Computed values

cubic Rb$_2$LiAlH$_6$ (Fm$\bar{3}$m, No. 225) | DFT-r2SCAN | calculated E$_{gap}$: 2.9 eV
triclinic ZrTeSe (P1, No. 1), P1 atomic arrangement with 54% mixed pairs | vdW-DF3-opt1 | calculated E$_{gap}$: 0.0 eV
orthorhombic BaGa$_2$Se$_4$ (Cccm, No. 66), biaxial ε$_∥$ = +1.5%, (010) plane | DFT-r2SCAN | calculated E$_{gap}$: 2.2 eV
hexagonal MnNi$_6$Ga (P$\bar{6}$m2, No. 187) | HISS | calculated E$_{gap}$: 0.0 eV